Simulation summary

| formula | symmetry | system | theory | remark | formation energy E_f [eV] |
|---|---|---|---|---|---|
| Mg2Si | Fm-3m | neutral Mg-on-Si antisite, 48-atom cell, Si-rich | LAK | - | 3.53 |
| trigonal InCdGaF6 | P312 | neutral hydrogen interstitial, 27-atom cell, chemical potentials of the pure elements | SCAN+rVV10 | doubtful: it includes the strain energy of another functional's geometry | 2.22 |
| trigonal TlGeVCl6 | P312 | neutral lithium interstitial, 27-atom cell, chemical potentials of the pure elements | HSE06 hybrid DFT | doubtful: it includes the strain energy of another functional's geometry | -1.99 |
| monoclinic TaW3S5Se3 | Cm | neutral sulfur on the selenium site (site 1 of 3), 24-atom cell, chemical potentials of the pure elements | r2SCAN+SOC | doubtful: it includes the strain energy of another functional's geometry | -0.47 |
| Ba2Bi2S5 | C2/m | neutral H interstitial, 36-atom cell, from the pure elements | HSE06 hybrid DFT | doubtful: it includes the strain energy of another functional's geometry | 1.26 |
| monoclinic ordered Mg0.5Hg0.5SnSe2 | P2/m | neutral magnesium on the tin site (site 1 of 2), 32-atom cell, chemical potentials of the pure elements | SG4 | - | -1.45 |
| BaSrGa4O8 | P-31m | neutral Cu interstitial, 42-atom cell, from the pure elements | HSE06 hybrid DFT | doubtful: it includes the strain energy of another functional's geometry | 3.91 |
| CaMgP | I4/mmm | neutral P vacancy, 30-atom cell, from the pure elements | r2SCAN meta-GGA | - | 3.87 |
| monoclinic AlSCl | P21/m | neutral chlorine self-interstitial, 48-atom cell, chemical potentials of the pure elements | optB86b-vdW | doubtful: it includes the strain energy of another functional's geometry | 1.14 |
| monoclinic ScCu9Al2 | C2/m | neutral aluminum on the copper site (7-fold site), 36-atom cell, chemical potentials of the pure elements | PET-OMAD-S (machine-learned potential) | - | -0.64 |
| LaCuO3 | R-3c | neutral Cu vacancy, 40-atom cell, from the pure elements | r2SCAN meta-GGA | doubtful: two programs disagree under PBEsol | 3.15 |
| cubic YRuZn4 | F-43m | neutral yttrium vacancy, 24-atom cell, chemical potentials of the pure elements | SOGGA11 | - | 4.01 |